DFT results

DFT-r2SCAN run on nitrogen vacancy (V_N) in the vicinity of the Al2O3/Al0.25Ga0.75N(0001) interface, 1.5 Å deep in Al0.25Ga0.75N, interface 1, Ga-face (0001) Al0.25Ga0.75N/Al2O3 (remark: one site in one model; a metastable level in HSE06; the defect moves or rebonds away from this site; a lower state of another sort isn't counted; the same calculation in HSE06 missed its lab check) finished: (+3/+2) charge transition level above the VBM of Al0.25Ga0.75N = 1.00 eV